DFT results

- Ag3AsSe3 [R3c]: r²SCAN conduction-band effective mass 0.38 m_e
- lithium metagallate (LiGaO₂) [P6₃/mmc]: HSE calculated smallest direct gap 4.702 eV [experiment: LiGaO2 (Pna21): band gap 5.2 eV]
- VCoSi [F4̄3m]: GW (G0W0 from PBE) calculated smallest direct gap 1.655 eV
- GaSBr [Pmmn], uniaxial strain ∥ [010]: -2.4%: SevenNet-0+D3(BJ) (machine-learned potential) E_strain 2.125 meV/atom, longitudinal stress in uniaxial tension (+) or compression (−) -1.175 GPa